Simulation summary

formula, symmetry, system, theory, result
Ca3Ta2O8, #166, -, SevenNet-0 (machine-learned potential), average volume per atom 15.1 Å³/atom
BaZrF6, #225, at the lattice parameters of SrZrF6, HSE06, mean nearest-neighbour distance 2.041 angstrom; mean bond length between the Ba site and its 6 nearest neighbours 2.457 angstrom